DFT results

With r2SCAN shifted to the HSE06 gap, we obtain for Rb4Ca3F10 (space group I4/mmm) a photon energy at which the direct absorption coefficient reaches 1 μm⁻¹ of 8.35 eV, a computed optical absorption onset relative to Eg of 0.09 eV, a photon energy at which the direct absorption coefficient reaches 10 μm⁻¹ of 9.58 eV, an α at 589 nm (direct transitions only) of 0.00 per μm and a photovoltaic efficiency limit of a 0.5 μm film from direct optical transitions of 0.0 %.
With r2SCAN shifted to the HSE06 gap, we obtain for Ag3AsS4 (space group I-42m, #121) a computed optical absorption onset relative to Eg of 0.03 eV, a photon energy at which the direct absorption coefficient reaches 10 μm⁻¹ of 2.23 eV, an α at 589 nm (direct transitions only) of 7.6 per μm and a photovoltaic efficiency limit of a 0.5 μm film from direct optical transitions of 30.3 %.
With r²SCAN, we obtain for NiY3Ge3 (space group C2/m, #12) an average QTAIM charge of Y of 1.58 e, an average QTAIM charge of Ni of -0.65 e and an average QTAIM charge of Ge of -1.37 e.
Calculations on La3Ag4Au2 (space group C2/m) with r²SCAN yield an elastic stiffness constant C11 of 85.9 GPa, an elastic stiffness constant C12 of 74.2 GPa, an elastic stiffness constant C13 of 49.7 GPa, an elastic stiffness constant C22 of 117 GPa, an elastic stiffness constant C23 of 67.5 GPa and an elastic stiffness constant C33 of 86.5 GPa.